{"formula": "YAlO3", "sg": "R-3c", "case": "gap: HSE06, wavelength: 589, thickness: 500", "xc": "r²SCAN with independent particles and HSE06's gap, at long wavelengths", "index of refraction n(λ → ∞) at the independent-particle level": 1.92, "long-wavelength birefringence in the independent-particle approximation": 0.045, "observed": "YAlO3 (Pnma): refractive index = 1.95 (single crystal, at 370 nm, Ce-activated), size of the birefringence = 0.017 (single crystal, at 589 nm)"}
{"formula": "CuGaCl₄", "sg": "P4̄2c", "case": "gap: HSE06, wavelength: 193, thickness: 500", "xc": "r²SCAN with independent particles and HSE06's gap, at long wavelengths", "index of refraction n(λ → ∞) at the independent-particle level": 1.40, "long-wavelength birefringence in the independent-particle approximation": 0.003}
{"formula": "Ba2CuO2I", "sg": "Pmmn", "case": "gap: HSE06, wavelength: 589, thickness: 500", "xc": "r²SCAN+rVV10 with independent particles and HSE06's gap, at long wavelengths", "index of refraction n(λ → ∞) at the independent-particle level": 1.88, "long-wavelength birefringence in the independent-particle approximation": 0.057}
{"formula": "KZnP", "sg": "P6̄m2", "case": "gap: HSE06, wavelength: 589, thickness: 500", "xc": "r²SCAN with independent particles and HSE06's gap, at long wavelengths", "index of refraction n(λ → ∞) at the independent-particle level": 2.60, "long-wavelength birefringence in the independent-particle approximation": 0.676}